We ran GGA-PBEsol on a neutral Pd antisite on the Fe site in tetragonal Fe4PdPt3 in P4/mmm, no. 123 (32-atom supercell) and found that its mean density of states in a window of roughly ±0.4 eV centred on EF is 0.791 states/eV per atom, its electron spin polarization in an energy window around EF is -35.23 %, its total spin moment ms of the cell is 49.6 Bohr magnetons and its largest local magnetic moment (spin contribution) is 2.987 Bohr magnetons.
We ran GGA-PBEsol on La substituting for Ba in BaPt4Si4 in I4/m (1 in 4) and found that its mean density of states in a window of roughly ±0.4 eV centred on EF is 0.320 states/eV per atom.
We ran SG4 on a neutral Cr-on-Si antisite in Cr5MnSi2 in P-4m2 (32-atom cell) and found that its mean density of states in a window of roughly ±0.4 eV centred on EF is 0.849 states/eV per atom.
We ran HSE on a neutral O interstitial in TiTaW2 in F-43m (32-atom cell) and found that its mean density of states in a window of roughly ±0.4 eV centred on EF is 0.764 states/eV per atom.
When a neutral Cu vacancy defect in chalcocyanite (copper sulfate) (48-atom supercell) is calculated with GGA-PBEsol (remark: not the ground state; doubtful: the moment doesn't fit the electron count, so bands are partly filled on this k-mesh), the mean density of states in a window of roughly ±0.4 eV centred on EF is 0.343 states/eV per atom, the electron spin polarization in an energy window around EF is -19.89 %, the total spin moment ms of the cell is 6.443 Bohr magnetons and the largest local magnetic moment (spin contribution) is 0.699 Bohr magnetons.
When substitutional Pd on the Pt site in tetragonal Mo5NbPt2 in P-4m2, no. 115 (sublattice concentration 1/8) is calculated with GGA-PBEsol, the mean density of states in a window of roughly ±0.4 eV centred on EF is 1.047 states/eV per atom.
When Sc substituting for Hf in HfMnAu4 in P4/mmm (1 in 4) is calculated with BEEF-vdW, the mean density of states in a window of roughly ±0.4 eV centred on EF is 0.408 states/eV per atom, the electron spin polarization in an energy window around EF is 10.80 %, the total spin moment ms of the cell is 16.03 Bohr magnetons and the largest local magnetic moment (spin contribution) is 3.994 Bohr magnetons.
When a neutral Ni vacancy defect (next to 4 Ni and 6 Si) in monoclinic Ge2Ni7PdSi6 in Pm, no. 6 (32-atom supercell) is calculated with GGA-PBEsol, the mean density of states in a window of roughly ±0.4 eV centred on EF is 0.311 states/eV per atom.
We ran r²SCAN on substitutional W on the Nb site (next to 4 C and 2 N) in monoclinic C2N2NbTi3 in Pm, no. 6 (sublattice concentration 1/4) and found that its mean density of states in a window of roughly ±0.4 eV centred on EF is 0.346 states/eV per atom.
We ran mBEEF on a neutral Li vacancy defect in rhombohedral LiO6Ti3 in R3, no. 146 (40-atom supercell) and found that its mean density of states in a window of roughly ±0.4 eV centred on EF is 0.332 states/eV per atom, its electron spin polarization in an energy window around EF is 41.55 %, its total spin moment ms of the cell is 3 Bohr magnetons and its largest local magnetic moment (spin contribution) is 0.366 Bohr magnetons.
When tetragonal AgCCrY2 in P4/mmm, no. 123 is calculated with r²SCAN, the mean density of states in a window of roughly ±0.4 eV centred on EF is 0.419 states/eV per atom, the electron spin polarization in an energy window around EF is -5.84 % and the largest local magnetic moment (spin contribution) is 2.489 Bohr magnetons.
We ran r²SCAN+D3(BJ)-ATM on a neutral H interstitial defect in tetragonal AgMg3Pd12 in P4/mmm, no. 123 (32-atom supercell) and found that its mean density of states in a window of roughly ±0.4 eV centred on EF is 0.783 states/eV per atom.
We ran BEEF-vdW on substitutional Nb on the Ta site in rhombohedral tantalum disulfide in R-3m, no. 166 (sublattice concentration 1/8) and found that its mean density of states in a window of roughly ±0.4 eV centred on EF is 0.467 states/eV per atom.
We ran r²SCAN on a neutral Al-on-Y antisite in MgYScAl in F-43m (32-atom cell) and found that its mean density of states in a window of roughly ±0.4 eV centred on EF is 0.633 states/eV per atom.
When rock-salt GaTe in Fm-3m is calculated with optB88-vdW (remark: doubtful), the mean density of states in a window of roughly ±0.4 eV centred on EF is 0.456 states/eV per atom.
We ran HSE on CaRh6Ge3Sb in P-6m2 and found that its mean density of states in a window of roughly ±0.4 eV centred on EF is 0.263 states/eV per atom.
When orthorhombic PS2Sc4Se in Imma, no. 74 is calculated with SOGGA, the mean density of states in a window of roughly ±0.4 eV centred on EF is 0.467 states/eV per atom.
When pyrite lithium superoxide is calculated with r²SCAN, the mean density of states in a window of roughly ±0.4 eV centred on EF is 1.211 states/eV per atom.
When substitutional Fe on the Rh site in monoclinic CoMg2RhSb2 in C2/c, no. 15 (sublattice concentration 1/4) is calculated with r²SCAN, the mean density of states in a window of roughly ±0.4 eV centred on EF is 0.487 states/eV per atom, the electron spin polarization in an energy window around EF is -10.97 %, the total spin moment ms of the cell is 6.982 Bohr magnetons and the largest local magnetic moment (spin contribution) is 2.434 Bohr magnetons.
When tetragonal Ir3Si2Ta in P4/mmm, no. 123 is calculated with r²SCAN, the mean density of states in a window of roughly ±0.4 eV centred on EF is 0.439 states/eV per atom, the arithmetic mean of the Voigt and Reuss shear moduli is 122.9 GPa, the isotropic Young's modulus in the Voigt–Reuss–Hill (VRH) scheme is 323.3 GPa, the c11 is 552.6 GPa, the c12 is 106.9 GPa and the c13 is 214.4 GPa.
We ran GGA-PBEsol on substitutional W on the Ti site in orthorhombic N3NbTi2 in Immm, no. 71 (10% W doping, -2% biaxial strain in the (010) plane) and found that its mean density of states in a window of roughly ±0.4 eV centred on EF is 0.378 states/eV per atom.
We ran HISS on substitutional C on the N site (site 2 of 5) in orthorhombic N8Ti5Zr3 in F222, no. 22 (sublattice concentration 1/16) and found that its mean density of states in a window of roughly ±0.4 eV centred on EF is 0.312 states/eV per atom.
When substitutional Sn on the In site in trigonal AuIn6Sr2 in P-3m1, no. 164 (sublattice concentration 1/36) is calculated with GGA-PBEsol, the mean density of states in a window of roughly ±0.4 eV centred on EF is 0.497 states/eV per atom.
We ran HISS on tetragonal Co2Y2Zn in P4/mbm, no. 127 (remark: doubtful: it relaxed to a cell whose proportions differ from the given one's by over 8%) and found that its mean density of states in a window of roughly ±0.4 eV centred on EF is 0.454 states/eV per atom.
When monoclinic Bi3MnPRu in Pm, no. 6 is calculated with v2-sregTM (remark: not the ground state), the mean density of states in a window of roughly ±0.4 eV centred on EF is 0.600 states/eV per atom, the electron spin polarization in an energy window around EF is -12.63 % and the largest local magnetic moment (spin contribution) is 3.528 Bohr magnetons.
We ran rVV10 on tetragonal Cd7Se8Y in P4/mmm, no. 123 (far configuration) and found that its mean density of states in a window of roughly ±0.4 eV centred on EF is 0.127 states/eV per atom.
When substitutional Hg on the Ga site (14-fold site) in tetragonal Ga4Ir3Pt in P4/mmm, no. 123 (sublattice concentration 1/16) is calculated with N12, the mean density of states in a window of roughly ±0.4 eV centred on EF is 0.283 states/eV per atom.
When a neutral O interstitial in cubic BiCu6O8 in Fm-3m, no. 225 (30-atom supercell) is calculated with HSE, the mean density of states in a window of roughly ±0.4 eV centred on EF is 0.412 states/eV per atom.
We ran DFT-LDA on triclinic Al3Cu2Ni3 in P-1, no. 2 and found that its mean density of states in a window of roughly ±0.4 eV centred on EF is 0.437 states/eV per atom.
We ran vdW-DF-C09 on a neutral C interstitial defect in tetragonal Al2HfV in P4/mmm, no. 123 (32-atom supercell) and found that its mean density of states in a window of roughly ±0.4 eV centred on EF is 0.742 states/eV per atom.
We ran r²SCAN on substitutional Mn on the In site (site 1 of 2) in orthorhombic indium antimonide in Cmcm, no. 63 (dopant: Mn, 8.33%) and found that its mean density of states in a window of roughly ±0.4 eV centred on EF is 0.366 states/eV per atom, its electron spin polarization in an energy window around EF is -0.68 %, its total spin moment ms of the cell is 4.67 Bohr magnetons and its largest local magnetic moment (spin contribution) is 4.635 Bohr magnetons.
We ran OFR2 on tetragonal GaSiSr in I4_1md, no. 109 and found that its mean density of states in a window of roughly ±0.4 eV centred on EF is 0.424 states/eV per atom.